Task: estimate the r²SCAN result for Sn$_{2}$PbCaTe$_{2}$S$_{2}$ in Imma.
Answer: volume 29.5 Å³ per atom